Computed values

Task: estimate the r2SCAN+rVV10 result for a short-circuited Ru(0001)/Hf0.5Zr0.5O2(111)/Ru(0001) capacitor with a polar Pca2_1 film (6 cation planes thick, ordered alloy, hcp Ru strained to fit the film, abrupt single-domain model, polarization counted from cubic fluorite, with Mo in place of the metal of the electrode's first plane at its top interface, polarized away from the top interface, at the interface that the polarization points away from) (remark: not checked against measurements).
Answer: 2D density of O(film)···Mo(electrode) close contacts 19.9 per nm², shortest O(film)–Mo(electrode) distance 2.18 Å, average length of interfacial contacts between O atoms of the film and Mo atoms of the electrode 2.26 Å, 2D density of Hf(film)···Mo(electrode) close contacts 15.5 per nm², shortest Hf(film)–Mo(electrode) distance 2.96 Å and average length of interfacial contacts between Hf atoms of the film and Mo atoms of the electrode 3.36 Å

Q: What does r2SCAN+rVV10 give for a short-circuited Mo(110)/ZrO2(001)/Mo(110) capacitor with a polar Pca2_1 film (8 cation planes thick, bcc Mo strained to fit the film, abrupt single-domain model, polarization counted from cubic fluorite, with 1/2 O added for each outermost cation at its top interface, polarized away from the top interface, at the interface that the polarization points toward) (remark: not checked against measurements; the film reconstructed here)?
A: The 2D density of O(film)···Mo(electrode) close contacts is 11.3 per nm², the shortest O(film)–Mo(electrode) distance is 2.10 Å, the average length of interfacial contacts between O atoms of the film and Mo atoms of the electrode is 2.17 Å, the 2D density of Zr(film)···Mo(electrode) close contacts is 27.5 per nm², the shortest Zr(film)–Mo(electrode) distance is 2.79 Å and the average length of interfacial contacts between Zr atoms of the film and Mo atoms of the electrode is 3.23 Å.